Calculated properties

* GB diffusion of As in the Σ5 (210)[001] symmetric tilt GB of fcc Cu: RPBE (remark: the same calculation in r2SCAN missed its lab check; may depend on the cell's width) E$_m$(As_Cu–V_Cu) along [1$\bar{2}$0] 0.64 eV